First-principles data

Bi diffusion along the coincidence interface of Rh(111) with O-terminated α-quartz SiO₂(0001), matched at 13:4 surface cells, rotated by 13.9°, SiO2 strained by -1.5% and -1.5% by RPBE (remark: the same calculation in r2SCAN missed its lab check; an idealized interface) => Bi_Rh–V_Rh pair migration barrier along [1̄01] 2.28 eV, Bi_Rh–V_Rh pair migration barrier along [12̄1] 2.28 eV